At the r²SCAN+rVV10 level, an isolated Co adatom on Mo(110) with 0.25 ML of Co substituted into the surface layer (remark: not checked against measurements; the added element's arrangement is assumed) shows a lowest-barrier direction's hop activation energy of 0.675 eV and an E$_a$ for exchange with a surface atom of 1.317 eV.
At the DFT (PBEsol) level, an isolated ruthenium adatom on the (111) surface of iridium subjected to 3% tensile biaxial strain (remark: not checked against measurements; functionals disagree on its spin) shows a lowest-barrier direction's hop activation energy of 0.661 eV.
At the r²SCAN+rVV10 level, a single Mo adatom on the Cu(100) surface whose outermost layer is one-quarter Pt (remark: not checked against measurements; functionals disagree on its spin; the added element's arrangement is assumed) shows a lowest-barrier direction's hop activation energy of 0.519 eV and an E$_a$ for exchange with a surface atom of 0.785 eV.
At the r²SCAN+rVV10 level, a single Al adatom on bare Si(100), with buckled dimers (p(2×2)) (remark: this method missed its lab check on barriers; may depend on the cell and k-mesh) shows a lowest-barrier direction's hop activation energy of 0.299 eV.
According to r²SCAN+rVV10, a single Mg atom adsorbed on clean TiN(111) with Ti as the outermost layer (remark: this method missed its lab check on barriers; the program warned about an electronic state; the slab's magnetism may be an artefact) has a lowest-barrier direction's hop activation energy of 0.035 eV.
At the r²SCAN+rVV10 level, an adsorbed Al monomer on clean TaN(100) (cubic, distorted) (remark: this method missed its lab check on barriers; the slab's magnetism may be an artefact; a soft, vacancy-free slab, unlike the real crystal) shows a lowest-barrier direction's hop activation energy of 0.808 eV and a second-lowest directional hopping barrier for surface diffusion of 0.818 eV.
At the DFT (PBEsol) level, a single Cu adatom on monolayer MoS2 under 3% of biaxial tension (remark: the same calculation in r2SCAN+rVV10 missed its lab check on barriers) shows a lowest-barrier direction's hop activation energy of 0.380 eV.
At the r²SCAN+rVV10 level, a single adsorbed Ru atom on Ru(0001) surface-alloyed with Cr to 25% of the top layer (remark: not checked against measurements; functionals disagree on its spin; the added element's arrangement is assumed) shows a lowest-barrier direction's hop activation energy of 0.370 eV.
According to RPBE, a single Cu adatom on Ta(110) with Ga in a quarter of its top layer (remark: not checked against measurements; the added element's arrangement is assumed) has a lowest-barrier direction's hop activation energy of 0.417 eV and an E$_a$ for exchange with a surface atom of 0.737 eV.
At the r²SCAN+rVV10 level, a single Ag adatom on bare NiSi(010), in the setting Pnma, whose b is the shortest axis (remark: this method missed its lab check on barriers; the thin slab distorts; the surface is metastable, as it has a lower form) shows a lowest-barrier direction's hop activation energy of 0.267 eV and a second-lowest directional hopping barrier for surface diffusion of 0.757 eV.
At the RPBE level, a single Ru adatom on W(110) with Ti in a quarter of its top layer (remark: not checked against measurements; the added element's arrangement is assumed) shows a lowest-barrier direction's hop activation energy of 1.092 eV.
At the r²SCAN+rVV10 level, one Ir adatom on the Co(0001) surface biaxially compressed by 3% (remark: not checked against measurements) shows a lowest-barrier direction's hop activation energy of 0.008 eV.
At the r²SCAN+rVV10 level, a single Ru adatom on one layer of pseudomorphic Co on Rh(111) (remark: not checked against measurements; it's partly embedded in the top layer; functionals disagree on its spin; the added element's arrangement is assumed) shows a lowest-barrier direction's hop activation energy of 0.156 eV.
At the rev-vdW-DF2 level, a single Mg adatom on bare α-quartz SiO2(0001), closed by siloxane bridges (remark: the same calculation in r2SCAN+rVV10 missed its lab check on barriers) shows a lowest-barrier direction's hop activation energy of 0.014 eV.
At the DFT (PBEsol) level, a Mo adatom on Ag(110) (remark: the same calculation in r2SCAN+rVV10 missed its lab check on barriers; the adatom is metastable, as it's lower once it enters or rearranges the surface) shows a lowest-barrier direction's hop activation energy of 0.191 eV, a second-lowest directional hopping barrier for surface diffusion of 1.350 eV and an E$_a$ for exchange with a surface atom of 0.191 eV.
According to HSE06//r²SCAN+rVV10, a single C adatom on bare MgO(100) (remark: the same calculation in r2SCAN+rVV10 missed its lab check on barriers; assumes that the spin changes freely along the path) has a lowest-barrier direction's hop activation energy of 1.479 eV.